{"formula": "the reaction MoCpN(CO)* → MoCp(CO)* + N* on Mo(110)", "xc": "harmonic transition-state theory on rev-vdW-DF2", "remark": "this method missed its lab check on barriers; close to its periodic image, so may depend on the cell's size", "log10 of the backward rate constant in s⁻¹ (300 °C, per site at unit coverages)": 9.3}